Simulation summary

| Crystal | Space group | System | Method | Computed minimum direct energy gap [eV] |
|---|---|---|---|---|
| InGaAl4Se6 | #8 | shear strain of +3.38% between the [010] and [001] directions | BLYP+D3 | 1.946 |
| HfZrSeO5 | #6 | - | MVS | 1.539 |
| K4Pb4As2SbP | #8 | - | HSE12 | 0.987 |
| Ba4CuAuSb2 | #123 | same cell size and shape as Ba4CuAuAs2 | HSE12s | 0.825 |